Computed values

1. Hf$_6$V$_2$Ge in P-3m1: DFT-r2SCAN formation energy -0.10 eV/atom
2. Ba4Ti3Si(BO3)8 in R-3c: r²SCAN+rVV10 formation energy -3.05 eV/atom
3. Sr$_4$PbTe$_5$ in I4/m: r²SCAN+rVV10 formation energy -1.72 eV/atom
4. La$_2$Ni$_2$Se$_5$ in P2$_1$/m: r²SCAN+rVV10 formation energy -1.40 eV/atom
5. Ti6MnGe in P-4m2: DFT-r2SCAN formation energy -0.24 eV/atom
6. Mo$_5$N$_6$ in P6$_3$/mcm, spin-restricted: DFT-r2SCAN formation energy -0.59 eV/atom
7. MgIn$_2$Ga in Cmc2$_1$: DFT-r2SCAN formation energy -0.04 eV/atom
8. SiO$_2$ in Cmcm, spin-restricted: r²SCAN+rVV10 formation energy -3.02 eV/atom; vs lab value: SiO2 (phase not stated): formation enthalpy -910.7 kJ/mol (298 K)
9. GdFe$_3$Si$_2$ in P6$_3$/mmc: DFT-r2SCAN formation energy -0.48 eV/atom
10. MoSbS4 in P21/c: r²SCAN+rVV10 formation energy -0.58 eV/atom
11. Cr$_2$GeO$_5$ in P-1: r²SCAN+U formation energy -2.20 eV/atom
12. V$_2$NiH$_6$ in I4/mmm: DFT-PBEsol formation energy -0.17 eV/atom